Computed values

| Formula | Space group | Functional | m_e* [m0] |
|---|---|---|---|
| scandium indium telluride (ScInTe3) | Cmc21, No. 36 | DFT (LDA) | 0.44 |
| ordered Rb0.2K0.8F | C2/m, No. 12 | r2SCAN+D4 | 0.53 |